Calculated properties

With DFT-HSE06, we obtain for UIr2Si2 [P4/nmm] (remark: not the ground state) a total magnetic moment per atom of 0.47 μB/atom.

With PBEsol+DMFT, we obtain for the scandium vanadium hafnium nitride Sc3VHf3N8 [R-3m, No. 166] a maximum long-time d-shell magnetic moment in the paramagnetic phase of 0.534 μB, a maximum instantaneous local moment of a d shell of 1.673 μB and a QP mass enhancement of 1.390.